DFT results

Task: estimate the r2SCAN+rVV10 result for the reaction MoCl5 → MoCl4* + Cl* at a full inhibitor layer of butanal (bound by butanal → C4H7O* + ½ H2; 3.8 per nm²) on Ru(0001) (clean surface) (cell footprint 1.57 nm²) (remark: not checked against measurements; the inhibitors move aside, over an unknown barrier).
Answer: adsorbed-product state energy with respect to the isolated reactants -2.44 eV

Task: estimate the rev-vdW-DF2 result for the surface reaction CHC_ads → C2_ads + H_ads on single-crystal Mo(110) (remark: not checked against measurements).
Answer: reaction energy with each species adsorbed separately -0.15 eV